DFT results

* ordered Na₀.₅Li₀.₅CrF₄ in Immm, orthorhombic, +2.4% isotropic strain within the (100) plane: DFT-HSE06 calculated bandgap 5.14 eV
* MnTi2SnO6 in R3, -1% biaxial strain in the (0001) plane: DFT-PBE total magnetic moment per atom 0.50 μB per atom